Calculations on Al-site Cu at the symmetric tilt grain boundary with (101) boundary plane and [010] tilt axis in θ-CuAl₂ (minimum-energy site, area per antisite 0.92 nm²) with DFT-r2SCAN (remark: a lower structure of the clean boundary exists) yield a nearest-neighbor Cu-Cu separation around the Cu antisite of 2.48 Å, a shortest Cu-Al interatomic distance around the antisite of 2.48 Å, a Bader charge of the antisite Cu atom of -1.37 e and a volume of the Voronoi polyhedron around the Cu antisite atom of 13.4 Å^3.